{"formula": "NpH2", "sg": "Fm-3m", "case": "+1.6% biaxial strain in the (001) plane", "xc": "HSE", "remark": "not the ground state", "N(E) within ~0.2 eV of EF [states/eV per atom]": 0.382, "spin polarisation of the electronic states near the Fermi level [%]": 48.72, "largest local magnetic moment (spin contribution) [Bohr magnetons]": 2.919}
{"formula": "Pt7Ti", "sg": "Fm-3m, #225", "xc": "EAM (force field)", "lowest zone-centre optic mode frequency (negative when imaginary) [cm-1]": 65.06}